Computed values

Calculations on Mo on In's site in wurtzite InN in P63mc (charge +3) with HSE06 (remark: from a small supercell, whose images affect the defect strongly) yield a distance from Mo to N (the nearest N) of 1.86 Å, a stretching force constant between Mo and N (the nearest N) of 17.4 eV/Å², a distance from Mo to N (the 2nd to 4th nearest N) of 1.88 Å and a stretching force constant between Mo and N (the 2nd to 4th nearest N) of 15.6 eV/Å².